First-principles data

We ran DFT-HSE06 on the Ga–vacancy complex (Ga_Ge–V_Ge) in Ge (at the measured lattice, charge 0, spin 1/2, about Cs symmetry, nucleus: Ge with 3 Ge at 2.47 to 2.48 Å, with the most spin) (remark: sensitive to the k-mesh; rough, as it's sensitive to the k-mesh; the isotropic part lacks core polarization) and found that its principal ⁷³Ge hyperfine value (smallest in size) is -178 MHz, its principal ⁷³Ge hyperfine value (middle in size) is -178 MHz and its principal ⁷³Ge hyperfine value (largest in size) is -230 MHz.
When Ta incorporated on the Si sublattice (Ta_Si) in zinc-blende Si0.5Ge0.5 (an ordered alloy, charge -1, spin 1, about Td symmetry, nucleus: Ge with 3 Si at 2.39 Å and 1 Ta at 2.52 Å, 2.52 Å from the atom with the most spin, mean of 4 alike) is calculated with DFT-HSE06 (remark: the isotropic part lacks core polarization), the principal ⁷³Ge hyperfine value (smallest in size) is 14.4 MHz, the principal ⁷³Ge hyperfine value (middle in size) is 14.4 MHz and the principal ⁷³Ge hyperfine value (largest in size) is 15.5 MHz.